Crystal  Symmetry  Functional  First-neighbor distance r(Pt–B) [Å]  First-neighbor distance r(Pt–Sb) [Å]  First-neighbor distance r(La–Pt) [Å]
Pt6La2BSb  No. 8  r2SCAN meta-GGA  2.10  2.58  2.91